DFT results

MgCu2Zn4 in R-3m
functional: DFT (PBEsol)
near-Fermi-level density of states (DOS, window half-width ≈ 0.2 eV): 0.191 states/eV per atom
G_H: 25.35 GPa
Young's modulus (Voigt–Reuss–Hill average): 68.96 GPa
single-crystal elastic constant C11: 192.6 GPa
single-crystal elastic constant C12: 72.46 GPa
single-crystal elastic constant C13: 37.92 GPa

ZrNb3Al2C2 in P3m1, (11-20) surface, 4.7 Å film
functional: DFT (r2SCAN)
calculated bandgap: 0.00 eV